First-principles data

Within r2SCAN, CaCo4As12 (space group Im-3, No. 204) is found to have a field gradient Vzz (Ca) of 0.00 ×10²¹ V/m², a field gradient Vzz (Co) of -0.97 ×10²¹ V/m², a field gradient's asymmetry (Co) of 0.00, a quadrupole coupling size (Co) of 9.89 MHz, a highest NQR line (Co) of 2.12 MHz and a field gradient Vzz (As) of -12.2 ×10²¹ V/m².
Ta3Mn8Al (space group P3m1, No. 156) was studied in r2SCAN, where its field gradient Vzz (Al) equals -0.78 ×10²¹ V/m², its field gradient's asymmetry (Al) equals 0.96, its quadrupole coupling size (Al) equals 2.76 MHz and its highest NQR line (Al) equals 0.735 MHz.